With r2SCAN meta-GGA, we obtain for a pair of substitutional aluminum (replacing tungsten) and interstitial oxygen atoms in tungsten in Im-3m (supercell of 108 sites, pair distance 4.78 Å, 1 shared host neighbour, O with 4 neighbouring W) a nearest O–W separation of 1.94 angstrom.